Computed values

In the lab, bulk InS (β, orthorhombic, Pnnm) shows a band gap of 2.07 eV (indirect). At the HSE06 level, the (010) surface of orthorhombic InS in Pnnm (16.0 Å film) shows a theoretical band-gap energy of 0.00 eV.
According to HSE06@PBE, a Zn2MgSeTe2(010) slab in Imm2, orthorhombic (8.6 Å thick layer) has a theoretical band-gap energy of 2.34 eV.